Simulation summary

Formula; Space group; Functional; Remark; Excess enthalpy over a mechanical mixture of P3̄m1 Fe₂Al and P3̄m1 Mo₂Al [meV/atom]
FeMoAl; P3̄m1; WC; "not the ground state; doubtful: it includes the strain energy of another functional's geometry"; 97.00